Calculated properties

crystal & symmetry & system & functional & remark & result \\
\hline
InBi2ScO6 & R3 & - & DFT (r2SCAN) & - & formation energy -2.04 eV per atom \\
MoVTa4 & - & (110) film, about 9 Å thick, with Ti for the outermost V & hybrid DFT (HSE06) & - & calculated band gap 0.00 eV \\
CoC4N2H4Cl2 & Cmmm & sheet, 1 layer & HISS & - & ionization potential 6.92 eV \\
cobalt (Co) & P6/mmm & (0001) face, 10.4 Å film & hybrid DFT (HSE06) & doubtful: the cells may be in different spin or electronic states, so their differences needn't come from the stated change & net magnetic moment 1.90 μB per atom \\